formula  symmetry  system  theory  remark  average interlayer spacing [angstrom]
monoclinic ordered Zr0.5Ti0.5Se2  P2/m, monoclinic  -  PBE+D3(BJ)  -  5.924
monoclinic SnPb2GeS4  Pm, monoclinic  -  rev-vdW-DF2  -  11.32
monoclinic ordered Sn0.5Ge0.5Se  P2_1/m, monoclinic  -  rev-vdW-DF2  -  5.713
monoclinic ZrHf3SSe7  Cm, monoclinic  -  PBE+D3(BJ)  -  6.044
monoclinic Sn2GeSe6  C2/m, monoclinic  -  r2SCAN+D3(BJ)  -  6.171
ThTe3  P21/m  -  r2SCAN+D3(BJ)  -  10.41
monoclinic ordered MoTe0.5S1.5  Cm, monoclinic  -  PBE+D3(BJ)  -  6.333
MoReS4  C2/m  -  r2SCAN+D3(BJ)  -  6.130
1T'-molybdenum ditelluride  -  -  r2SCAN+D3(BJ)  -  6.945
CuSnO2  P4mm  sheet, 2 layers  PBE+D3(BJ)  doubtful  4.374
monoclinic MoWSe2Te2  Cm, monoclinic  -  rev-vdW-DF2  -  6.862
monoclinic indium gallium selenide (InGa5Se6)  Cm, monoclinic  -  r2SCAN+D3(BJ)  -  8.102